First-principles data

hydrogenated amorphous carbon (a-C:H) with 36% H (modelled as C96H54), reaction C=C + HCl → C(Cl)-CH of one molecule with one C=C bond, at one 1.34 Å bond picked for a low transition state, with the attacked C bonded to 3 C, and the double bond's other C to 1 H and 2 C at angles of 110° and 126° to the bond; r2SCAN on r2SCAN+rVV10 geometries (remark: the same calculation in r2SCAN+rVV10 missed its lab check on reaction energies; the glass is a bond-switching model); net reaction energy E_rxn (reference: molecule in vacuum and empty glass matrix, negative values favorable): -0.26 eV
SiO2(101) (α-cristobalite, 4.9 F nm⁻²), C atom (bonded to 3 H and N; one of 4 alike) of intact adsorbed SiMe2(NMe2)2, coverage = 0.61/nm2; r2SCAN+rVV10; d_C-H: 1.09 Å; d_C-N: 1.49 Å; z coordinate relative to the highest non-hydrogen atom of the slab without adsorbate: 1.1 Å
SiHCl3 on unpassivated GaAs(110), molecularly adsorbed at 0.74 per nm²; RPBE-D3//r2SCAN+rVV10 (remark: the same calculation in r2SCAN+rVV10 missed its lab check; at best metastable, as a reacted form is lower in r2SCAN+rVV10); E_ads (negative for stable adsorption): -0.39 eV
CH3CH2I* → CH2CH2I* + H* on Mo(110) precovered with 1.8 CH2CHCHCH2/nm², supercell area of 1.12 nm²; harmonic transition-state theory on RPBE//rev-vdW-DF2 (remark: the layer has a lower arrangement that the search missed; any barrier to entering the layer is left out; the saddle is mainly another motion than the bond's breaking; further bonds break past the saddle); log10(reaction probability per collision from the gas) at 300 °C, site blocking by the layer ignored: -2.9